Task: estimate the GGA-PBEsol result for CGeSi4 (No. 156) (remark: without LO-TO splitting).
Answer: top optical phonon 730 cm-1

Q: What does GGA-PBEsol give for AsSO3F (No. 11) (remark: without LO-TO splitting)?
A: The top optical phonon is 999 cm-1.